First-principles data

Task: estimate the PW91 result for LiAsNF (R3m).
Answer: m_e* 0.64 mₑ

Task: estimate the DFT (PBEsol) result for InGaAl2P4 (Pm) (-0.75% uniaxial strain along [010]) (remark: doubtful).
Answer: m_e* 0.26 mₑ

Task: estimate the DFT-LDA result for Hf2TiSiO8 (I-4m2) (+2% biaxial strain in the (001) plane, other dimensions held).
Answer: m_e* 1.67 mₑ

Q: What does r2SCAN meta-GGA give for Pb2HfTiO6 (P4mm) (remark: doubtful)?
A: The m_e* is 1.03 mₑ.

Q: What does DFT (PBEsol) give for ZrSiC2 (P3m1) (remark: doubtful)?
A: The m_e* is 0.73 mₑ.

Q: What does DFT (PBEsol) give for ScYAl2O6 (P4/mmm)?
A: The m_e* is 0.67 mₑ.

Q: What does PBE+D3(BJ) give for SnGe3Si2N8 (Pm)?
A: The m_e* is 0.31 mₑ.

Q: What does DFT (PBEsol) give for β-Si3N4 (P63/m) (+3% shear strain between [11-20] and [1-100])?
A: The m_e* is 0.50 mₑ.
Measurements on Si3N4 (amorphous) find an electron mass of 0.5 m_e (film, approximate value).

Q: What does r2SCAN meta-GGA give for HfZr2TiO8 (P2) (+2.25% shear strain between [010] and [001])?
A: The m_e* is 0.94 mₑ.

Q: What does DFT (PBEsol) give for CsPbBr3 (Pm-3m) (on the lattice of CsHgBr3)?
A: The m_e* is 0.09 mₑ.

Task: estimate the DFT (PBEsol) result for Hf2TiSnO8 (P2).
Answer: m_e* 2.07 mₑ

Task: estimate the DFT (PBE) result for Ti3Pt3Ge2Si (C2221).
Answer: m_e* 0.56 mₑ

Task: estimate the DFT (PBE) result for ordered Cd0.5Zn0.5Te (Pmm2) (+0.5% biaxial strain in the (001) plane).
Answer: m_e* 0.06 mₑ

Q: What does DFT (PBEsol) give for GeMgO2 (P21/m) (on the lattice of SnMgO2)?
A: The m_e* is 0.51 mₑ.

Q: What does DFT (PBE) give for an atomically thin sheet of CuAlI4 (+0.5% biaxial strain in its plane)?
A: The m_e* is 0.64 mₑ.

Q: What does mBJ give for Ga2AlAs2Sb (P3m1)?
A: The m_e* is 0.11 mₑ.